{"compound": "Cu3Zr2TiN6", "space_group": "C2/m", "method": "GGA-PBEsol", "formation energy [eV per atom]": -0.6}
{"compound": "BeZn3Te4", "space_group": "P-43m", "method": "MACE-MPA-0 (machine-learned potential)", "volume [Å³ per atom]": 28}
{"compound": "TiPdAu", "space_group": "I4mm", "system": "biaxially strained by -1% in the (110) plane", "method": "MS0", "volume [Å³ per atom]": 15}
{"compound": "PtZn2In", "space_group": "I-4m2", "method": "GGA-PBEsol", "lowest optical phonon at the zone centre (negative if imaginary) [cm⁻¹]": 98.20, "resistivity from phonons at 300 K (in the basal plane) [μΩ cm]": 7.674, "resistivity from phonons at 300 K (along c) [μΩ cm]": 15.28, "electron-phonon coupling constant λ": 0.271, "electrons' mean free path at 300 K [nm]": 17.31}
{"compound": "Mo2AlSb3", "space_group": "P-4m2", "method": "r²SCAN", "formation energy [eV per atom]": 0.0}
{"compound": "SrCeHg2", "space_group": "P4/mmm", "method": "HISS", "density of states within about 0.4 eV of the Fermi level [states/eV per atom]": 0.999, "spin polarisation near the Fermi level [%]": 51.70, "largest spin moment on one atom [μB]": 1.193}
{"compound": "CaIrZn", "space_group": "Imma", "method": "GGA-PBEsol", "lowest optical phonon at the zone centre (negative if imaginary) [cm⁻¹]": 70.44, "electron-phonon coupling constant λ": 0.712, "electrons' mean free path at 300 K [nm]": 3.338}
{"compound": "Mg3Hf2ZrPd6", "space_group": "Immm", "method": "PET-OMAD-S (machine-learned potential)", "remark": "without LO-TO splitting", "highest zone-center phonon [cm⁻¹]": 273}
{"compound": "La3P2Te", "space_group": "Immm", "method": "MACE-MPA-0 (machine-learned potential)", "lowest optical phonon at the zone centre (negative if imaginary) [cm⁻¹]": 67.97}
{"compound": "In2AlGaSe4", "space_group": "I-42m", "method": "SCAN+rVV10", "formation energy [eV per atom]": -0.7}
{"compound": "CdSiN2", "space_group": "I-42d", "method": "WC", "formation energy [eV per atom]": -0.6}
{"compound": "Cs2BaCl2Br2", "space_group": "I4/mmm", "system": "on the lattice of Cs2PbCl2Br2", "method": "M08-HX", "computed smallest direct gap [eV]": 6.867}
{"compound": "SrZnSn3", "space_group": "I4mm", "method": "GGA-PBEsol", "bulk modulus [GPa]": 48}
{"compound": "Ge2BiInTe5", "space_group": "Cm", "method": "GGA-PBEsol", "computed band gap [eV]": 0.0}
{"compound": "Ca3PbGa4O10", "space_group": "P1", "method": "GGA-PBEsol", "bulk modulus [GPa]": 134}
{"compound": "WPt2S2Se4", "space_group": "P3m1", "method": "vdW-DF-cx", "formation energy [eV per atom]": -0.4}
{"compound": "BaRh2GeAs", "space_group": "I4mm", "system": "biaxially strained by -1.5% in the (001) plane", "method": "r²SCAN", "density of states within about 0.2 eV of the Fermi level [states/eV per atom]": 0.393, "energy relative to the unstrained cell [meV/atom]": 4.928, "mean in-plane stress, positive in tension [GPa]": -2.440}
{"compound": "Sn3ZnO4", "space_group": "Amm2", "method": "r2SCAN+D3(BJ)", "volume [Å³ per atom]": 17}
{"compound": "AuAs", "space_group": "I4/mmm", "system": "in the AuSb lattice", "method": "r²SCAN", "density of states within about 0.2 eV of the Fermi level [states/eV per atom]": 0.380, "mean Fermi velocity [10⁵ m/s]": 9.184, "Drude plasma energy (mean over directions) [eV]": 6.651, "Drude plasma energy (in the basal plane) [eV]": 8.037, "Drude plasma energy (along c) [eV]": 1.879, "resistivity times mean free path, ρλ (mean over directions) [10⁻¹⁶ Ω m²]": 11.96}
{"compound": "Hg4S2SeTe", "space_group": "P-4m2", "method": "r2SCAN+D3(BJ)-ATM", "volume [Å³ per atom]": 29}
{"compound": "CaCoPtO6", "space_group": "P312", "method": "GGA-PBEsol", "elastic Debye temperature [K]": 413.9}
{"compound": "Mo2RhAl", "space_group": "Pmmm", "method": "GGA-PBEsol", "lowest optical phonon at the zone centre (negative if imaginary) [cm⁻¹]": 99.70}
{"compound": "Ga7AlSe8", "space_group": "P3m1", "method": "r2SCAN+D3(BJ)", "formation energy [eV per atom]": -0.7}
{"compound": "OsPt5", "space_group": "Cmmm", "method": "r2SCAN+rVV10", "volume [Å³ per atom]": 15}
{"compound": "BeHg4S3Te2", "space_group": "R3m", "method": "r²SCAN", "formation energy [eV per atom]": -0.2}
{"compound": "LaCdZnAl2", "space_group": "I-4m2", "method": "PET-MAD-S 1.6 (machine-learned potential)", "shear modulus (Hill average) [GPa]": 35.83, "Young's modulus (Hill average) [GPa]": 93.05, "elastic constant C11 [GPa]": 119.2, "elastic constant C12 [GPa]": 39.81, "elastic constant C13 [GPa]": 66.81, "elastic constant C33 [GPa]": 109.8}
{"compound": "rock-salt tin(II) telluride", "space_group": "Fm-3m", "system": "+1% uniaxial strain parallel to [110]", "method": "GGA-PBEsol", "density [g/cm³]": 6.608, "mean distance to the nearest neighbour [Å]": 3.135, "shortest distance from Sn to its first shell of neighbours [Å]": 3.135, "longest distance from Sn to its first shell of neighbours [Å]": 3.142, "mean transverse strain [%]": -0.302, "measured": "unstrained SnTe (Fm-3m): density 6.45 g/cm³ (298 K)"}
{"compound": "Ca3Pd6SnPb2", "space_group": "Immm", "method": "GGA-PBEsol", "density [g/cm³]": 9.347, "mean distance to the nearest neighbour [Å]": 2.846, "lattice constant a [Å]": 4.756, "lattice constant b [Å]": 6.768, "lattice constant c [Å]": 14.26, "mean distance from Sn to its 6 nearest neighbours [Å]": 2.799}
{"compound": "BiAsTe3", "space_group": "Cm", "method": "rVV10", "computed smallest direct gap [eV]": 0.357}
{"compound": "NiCuSn4", "space_group": "P4/mmm", "method": "r²SCAN", "volume [Å³ per atom]": 21}
{"compound": "YAl3Hf2N4", "space_group": "Cm", "method": "HSEsol", "remark": "doubtful: it includes the strain energy of another functional's geometry", "energy of mixing from Al2HfN2 and Y2HfN2 in the R-3m structure [meV/atom]": 59.40}
{"compound": "PbCd3Se2Te2", "space_group": "Amm2", "method": "r²SCAN", "formation energy [eV per atom]": -0.6}